[PET-MAD-S 1.6+D3(BJ) (machine-learned potential)] Ba2SrCaO4 [P2/m]: average volume per atom = 18.1 Å³/atom